Calculated properties

- gaseous SiCl3(SH), name: trichloro(sulfanyl)silane: binary-encounter-Bethe (BEB) theory on Hartree-Fock orbitals with an ωB97M-V threshold (remark: not checked against measurements) total electron-impact ionization cross section at 100 eV 14.3 Å², total electron-impact ionization cross section at 200 eV 11.0 Å², total electron-impact ionization cross section at 500 eV 6.26 Å², total electron-impact ionization cross section at 1000 eV 3.75 Å²